We ran anisotropic Eliashberg theory in r2SCAN on tetragonal TiNbCu in #129 (spin-orbit: if heavy) and found that its superconducting temperature by anisotropic Eliashberg theory in r2SCAN, with any correction for spin-orbit coupling is 4.8 K.
We ran a fit to the RPA's screening (on r2SCAN's bands) on monoclinic Na3NbO4 in #13 and found that its inverse range of the screening is 1.35 Å⁻¹.
When hexagonal W7MoTe16 in #187 is calculated with HSE06, the density is 8.73 g/cm³ and the energy above competing phases is 27 meV/atom.
When Fe2Co in Cmcm (start: r²SCAN) is calculated with G0W0@r2SCAN, the lifetime of electrons at 2 eV by G0W0 is 7.1 fs, the inelastic mean free path of electrons at 2 eV by G0W0 is 1.9 nm, the lifetime of holes at 2 eV by G0W0 is 11.6 fs, the inelastic mean free path of holes at 2 eV by G0W0 is 1.9 nm, the inelastic mean free path of electrons at 5 eV by G0W0 is 1.1 nm and the ratio of majority to minority electrons' paths at 2 eV by G0W0 is 18.8.
When orthorhombic Ir2SnSb4Te in #58 (temperature: 900) is calculated with a constant relaxation time in r2SCAN with spin-orbit coupling, the Seebeck coefficient without doping at 900 K is 174 μV/K.
When orthorhombic Ba9Cd4Sb8Te in #26 is calculated with r2SCAN+rVV10, the lattice thermal conductivity along a at 300 K by the Boltzmann equation in r2SCAN is 0.70 W/(m K), the lattice thermal conductivity along b at 300 K by the Boltzmann equation in r2SCAN is 0.34 W/(m K), the lattice thermal conductivity along c at 300 K by the Boltzmann equation in r2SCAN is 0.35 W/(m K), the free path beyond which half of the heat is carried at 300 K by the Boltzmann equation in r2SCAN is 11.1 nm, the mean lattice thermal conductivity with one isotope of each element at 300 K by the Boltzmann equation in r2SCAN is 0.47 W/(m K) and the share of the heat-carrying phonons' scattering that is by four-phonon collisions at 300 K by the Boltzmann equation in r2SCAN is 18.6 %.
We ran HSE06 on monoclinic La3BiO3 in #15 and found that its computed band gap is 0.00 eV.
When orthorhombic B2O3 in #60 (temperature: 300, bands: hse06, carriers: electrons, doping: 19) is calculated with phonons at Γ and the response to a field (r2SCAN), the static permittivity, as AMSET was given it is 6.4 and the polar phonon's effective energy is 136 meV.
We ran r2SCAN on tetragonal SrPt3Si in #99 and found that its phonon-limited resistivity at 300 K is 9.5 μΩ cm.
We ran r2SCAN, harmonic on rhombohedral Ti2Os4ZnSi in #166 (element: Zn) and found that its root-mean-square displacement of Zn along one axis at 298 K by r2SCAN is 0.064 Å.
When monoclinic BaGa2O4 in #8 is calculated with r2SCANh, the computed band gap is 4.52 eV.
When tetragonal CaSiAs2 in #122 is calculated with r2SCAN, the volume is 24.1 Å³ per atom.
When monoclinic Sc15Os5C19 in #8 is calculated with r2SCAN+rVV10, the formation energy is -0.55 eV per atom.
We ran HSEsol on HgSn2Se3 in R3m and found that its volume is 27.5 Å³ per atom.
We ran a learned potential, harmonic, on a structure that the potential relaxed and DFT didn't on monoclinic Sc3S4 in #12 and found that its lowest optical phonon at Γ (negative if imaginary) by a learned potential is 148 cm⁻¹, its highest phonon at Γ without the LO shift by a learned potential is 357 cm⁻¹, its lowest phonon among the waves that double the cell (negative if imaginary) by a learned potential is 65 cm⁻¹, its most imaginary phonon (negative, or 0 if there is none) by a learned potential is 0 cm⁻¹, its top of the phonon spectrum by a learned potential is 367 cm⁻¹ and its mean phonon frequency by a learned potential is 239 cm⁻¹.
We ran r2SCAN on a tetragonal Mg5PdSi(1 1 2) slab in #123 and found that its work function is 3.99 eV.
When trigonal PdAu3Sb4 in #164 is calculated with isotropic Eliashberg theory in r2SCAN, the superconducting temperature by isotropic Eliashberg theory is 1.2 K.
When the (110) surface of Ti2Sn3O10 in Pca21 is calculated with r2SCAN, the surface energy is 1.42 J/m².
We ran r2SCAN on tetragonal TiMoRe2 in #123 and found that its computed band gap is 0.00 eV.
When Al2SnSe in I-42d (temperature: 300) is calculated with Boltzmann equation in PET-MAD, on a structure that the potential relaxed and DFT didn't, the mean lattice thermal conductivity at 300 K by the Boltzmann equation in a learned potential is 8.53 W/(m K), the lattice thermal conductivity in its best direction at 300 K by the Boltzmann equation in a learned potential is 8.95 W/(m K), the lattice thermal conductivity in its worst direction at 300 K by the Boltzmann equation in a learned potential is 7.69 W/(m K), the ratio of the best direction's lattice thermal conductivity to the worst's at 300 K by the Boltzmann equation in a learned potential is 1.16, the mean lattice thermal conductivity with one isotope of each element at 300 K by the Boltzmann equation in a learned potential is 8.78 W/(m K) and the mean width of the phonons, as a share of their frequency, at 300 K by the Boltzmann equation in a learned potential is 1.06 %.
When orthorhombic Pr2SnSb4 in #71 is calculated with r2SCAN, the width of the hyperbolic range of photon energy is 0.22 eV, the chroma C* is 3, the lightness L* is 75, the redness a* is 3, the yellowness b* is -2 and the least plasma energy over polarisations is 1.61 eV.
We ran r2SCAN on cubic CaLa3Te4 in #221 and found that its ratio of the second-greatest to the greatest of the three principal plasma energies is 1, its share of sunlight that a flat surface absorbs is 59 %, its transmittance of daylight through a film 10 nm thick is 81 %, its plasmonic quality −ε1/ε2 at 800 nm is 0.27, its reflectance at 800 nm is 32 % and its contrast of the reflectance between polarisations at 800 nm is 0 points.
When a monoclinic CuNb3O8(0 0 1) slab in #14 is calculated with r2SCAN, the ionization energy is 6.64 eV.
We ran r2SCAN on cubic SiC7 in #215 and found that its shear modulus is 355 GPa and its Young's modulus is 795 GPa.